Simulation summary

Mo₂S₃ [P2₁/m]
functional: RPBE
Mo spin moment: 0.00 μ_B

I₂Mo [Cmce]
functional: r²SCAN0
Mo spin moment: 0.00 μ_B

potassium red bronze (KMo₃O₉)
functional: rev-vdW-DF2
Mo spin moment: 0.00 μ_B

Ge₃Mo₅ [P6₃/mcm]
functional: HSE06 hybrid DFT
Mo spin moment: 0.44 μ_B

Mo₃Sb₇ [Im3̄m]
functional: GGA-PBE
Mo spin moment: 0.00 μ_B

Mo₂N [I4₁/amd]
functional: r²SCANh
Mo spin moment: 0.00 μ_B

distorted rutile MoO₂
functional: r²SCAN+D3
Mo spin moment: 0.00 μ_B

cubic GaMo₄S₈
functional: revTPSS
Mo spin moment: 0.16 μ_B